Simulation summary

| Compound | Space group | Method | ΔE$_{f}$ [eV/atom] |
|---|---|---|---|
| perovskite samarium scandate | - | DFT-PBE | -3.5 |
| Mn$_{2}$CuTlSe$_{3}$ | Cmme | DFT-r2SCAN | -0.6 |